Calculated properties

We ran GGA-PBEsol on Ni6Si2B (space group P-62m) and found that its theoretical band gap is 0.00 eV.